Crystal	Space group	Method	Enthalpy of formation [eV per atom]	lab value
Hf3Pd4As4	Immm, #71	r2SCAN	-0.7	-
V2MoOs	Fm-3m	r2SCAN	-0.4	-
La2MgNiO6	C2/m	r2SCAN+U	-2.8	-
Mg2NiIrO6	P2_1/c, #14	r2SCAN	-1.7	-
KCuZrTe3	P2_1/m, #11	r2SCAN+rVV10	-0.9	-
ferroelectric perovskite CdTiO3	Pna2_1, #33	r2SCAN+rVV10	-2.6	CdTiO3 (phase not stated): formation enthalpy = -1231.8 kJ/mol (298 K)
Na12Co4TaO4(CO3)4(PO4)3	P1, #1	r2SCAN+U	-2.1	-
Sc2AgSe	P6_3/mmc, #194	r2SCAN	-0.9	-
BaPO3F	P2_1/c, #14	r2SCAN	-3.1	-
Zr5Sb3As	P6_3/mcm, #193	r2SCAN	-0.9	-
AgTi6S12	P-31m, #162	r2SCAN+rVV10	-1.4	-
wurtzite-stannite Cu2MnSiSe4	-	r2SCAN+rVV10	-0.5	-
CaAl2Si2	I4/mmm, #139	r2SCAN	-0.2	-
A15 Zr3Sn	-	r2SCAN	-0.4	-
Rh2HfIn	I4/mmm, #139	r2SCAN	-0.9	-
Sc3S2	R-3m, #166	r2SCAN	-1.7	-